DFT results

| Compound | Symmetry | Case | Method | Remark | Result |
|---|---|---|---|---|---|
| Cs2Cd2AsBi | P4mm | Cs_i^0 center, 24-atom cell | AM05 | - | D(E) averaged from about 0.4 eV below to about 0.4 eV above EF 0.169 states/eV per atom |
| Na2Li2PtO4 | Cm | - | r2SCAN+rVV10 | doubtful: a missing or small moment may come from starting with too little spin, or none | D(E) averaged from about 0.4 eV below to about 0.4 eV above EF 0.705 states/eV per atom |
| BaPd2SnSb | P4/nmm | - | DFT-PBEsol | - | D(E) averaged from about 0.4 eV below to about 0.4 eV above EF 0.526 states/eV per atom |
| Mg2Pd8Zn | Cmmm | In substituting for Mg, 1 in 6 | AM05 | - | D(E) averaged from about 0.4 eV below to about 0.4 eV above EF 0.751 states/eV per atom |
| ZnC | P-3m1 | - | HISS | doubtful | D(E) averaged from about 0.4 eV below to about 0.4 eV above EF 0.156 states/eV per atom |
| WTa2Zr2C5 | Cm | - | r2SCAN+rVV10 | - | D(E) averaged from about 0.4 eV below to about 0.4 eV above EF 0.281 states/eV per atom |
| B2 PdMn | - | Pt_Pd center, 1 in 16 | DFT-PBEsol | - | D(E) averaged from about 0.4 eV below to about 0.4 eV above EF 0.644 states/eV per atom; total spin moment per cell 0.000 Bohr magnetons; highest spin moment of any atom 3.848 Bohr magnetons |
| YCo4Ni8 | C2/m | neutral Y-on-Co antisite, 26-atom cell | DFT-HSE06 | - | D(E) averaged from about 0.4 eV below to about 0.4 eV above EF 0.257 states/eV per atom; electron spin polarization in an energy window around EF -8.50 %; total spin moment per cell 24.03 Bohr magnetons; highest spin moment of any atom 2.154 Bohr magnetons |
| NiIr4 | R-3m | Cu_Ni center, 1 in 7 | HISS | - | D(E) averaged from about 0.4 eV below to about 0.4 eV above EF 0.622 states/eV per atom |
| Fe5Si3 | P6_3/mcm | Al_Fe center (15-fold site), 1 in 20 | DFT-r2SCAN | - | D(E) averaged from about 0.4 eV below to about 0.4 eV above EF 0.623 states/eV per atom; electron spin polarization in an energy window around EF -55.39 %; highest spin moment of any atom 2.311 Bohr magnetons |
| Mo2V2Ge3Si5 | Amm2 | Fe_V center (next to 3 Ge and 7 Si), 1 in 6 | DFT-PBEsol | - | D(E) averaged from about 0.4 eV below to about 0.4 eV above EF 0.350 states/eV per atom |
| NiAs-type TiS | - | Ag_Ti center, 1 in 18 | DFT-HSE06 | - | D(E) averaged from about 0.4 eV below to about 0.4 eV above EF 0.431 states/eV per atom |
| Pt3SrP | C2/m | Pt_i^0 center, 30-atom cell | WC | - | D(E) averaged from about 0.4 eV below to about 0.4 eV above EF 0.310 states/eV per atom |
| InIr2Mg | P4/mmm | Ir_Mg^0 center, 32-atom cell | v2-sregTM | - | D(E) averaged from about 0.4 eV below to about 0.4 eV above EF 0.396 states/eV per atom |
| CuAg5 | P-3m1 | Pt_Cu center, 1 in 4 | DFT-PBEsol | - | D(E) averaged from about 0.4 eV below to about 0.4 eV above EF 0.269 states/eV per atom |
| PtSn2TaSe8 | P3m1 | Ga_Sn center (site 2 of 2), 12.5% Ga | DFT-HSE06 | - | D(E) averaged from about 0.4 eV below to about 0.4 eV above EF 0.217 states/eV per atom |
| Zn13Al2 | R-3m | neutral Zn vacancy (9-fold site), 30-atom cell | DFT-HSE06 | - | D(E) averaged from about 0.4 eV below to about 0.4 eV above EF 0.272 states/eV per atom |
| VTi3Ge4Si4 | C2 | H_i^0 center, 36-atom cell | SOGGA11 | - | D(E) averaged from about 0.4 eV below to about 0.4 eV above EF 0.358 states/eV per atom |
| CuAg3Pd4 | C2/m | Au_Ag center (next to 4 Ag and 8 Pd), 1 in 12 | DFT-r2SCAN | - | D(E) averaged from about 0.4 eV below to about 0.4 eV above EF 0.519 states/eV per atom |
| AlB3N3As | Pm | V_N^0 center (site 1 of 3), 32-atom cell | DFT-r2SCAN | - | D(E) averaged from about 0.4 eV below to about 0.4 eV above EF 0.115 states/eV per atom |
| Al2NiNb | P4/mmm | Cd_Al center, 1 in 16 | SCAN+rVV10 | - | D(E) averaged from about 0.4 eV below to about 0.4 eV above EF 0.397 states/eV per atom |
| Ni12Co3Fe | Amm2 | - | DFT-r2SCAN | - | D(E) averaged from about 0.4 eV below to about 0.4 eV above EF 0.937 states/eV per atom; electron spin polarization in an energy window around EF -72.17 %; highest spin moment of any atom 3.176 Bohr magnetons; energy relative to the composition-weighted average of CoNi3 and FeNi3 in their I4/mmm forms 1.185 meV atom⁻¹ |
| Zr2VSi2 | P4/mbm | neutral V-on-Si antisite, 30-atom cell | r2SCAN-L | - | D(E) averaged from about 0.4 eV below to about 0.4 eV above EF 0.777 states/eV per atom |
| Ni2ZnSe4 | I4_1/amd | In_Zn center, 1 in 4 | DFT-HSE06 | - | D(E) averaged from about 0.4 eV below to about 0.4 eV above EF 0.527 states/eV per atom |
| Pd2CoFeP2 | P-4m2 | Sb_P center, 1 in 8 | HSE12s | - | D(E) averaged from about 0.4 eV below to about 0.4 eV above EF 0.318 states/eV per atom |
| Sn6Ge5Si | P3m1 | - | vdW-DF-C09 | - | D(E) averaged from about 0.4 eV below to about 0.4 eV above EF 0.172 states/eV per atom |
| PtMgLiSb | F-43m | Pt_Sb^0 center, 32-atom cell | rVV10 | - | D(E) averaged from about 0.4 eV below to about 0.4 eV above EF 0.210 states/eV per atom |
| Zn2ScGe | P4/mmm | V_Ge^0 center, 32-atom cell | MS-PBEl | - | D(E) averaged from about 0.4 eV below to about 0.4 eV above EF 0.380 states/eV per atom |
| CaLa2CoBi | P2/m | Sr substituting for La, 1 in 12 | DFT-PBEsol | - | D(E) averaged from about 0.4 eV below to about 0.4 eV above EF 0.605 states/eV per atom |
| KZrTe2 | R3m | - | HSEsol | - | D(E) averaged from about 0.4 eV below to about 0.4 eV above EF 0.421 states/eV per atom |
| CsCl-type CoSi | Pm-3m | - | HISS | - | D(E) averaged from about 0.4 eV below to about 0.4 eV above EF 0.094 states/eV per atom; electron spin polarization in an energy window around EF 46.77 %; highest spin moment of any atom 1.105 Bohr magnetons |
| Mo6Nb | R-3 | - | DFT-HSE06 | - | D(E) averaged from about 0.4 eV below to about 0.4 eV above EF 0.426 states/eV per atom |